{"compound": "a free-standing (001) film of 6 cation layers cut from polar orthorhombic (Pca21) HfO2", "system": "polar axis c, 1×2 cell, with 2 × (OH⁻ added on the positive face and H⁺ added on the negative face), doped with 2 Sm for Hf and 1 O vacancy per 52 Å² cell, dopants in the outermost cation layer at the polarization's negative face", "method": "PBEsol on r2SCAN+rVV10 geometries", "remark": "the same calculation in r2SCAN+rVV10 missed its lab check; the doped film is only metastable with the dopants in the middle", "segregation energy from the film's middle (negative if favorable) [eV per Sm]": -0.340}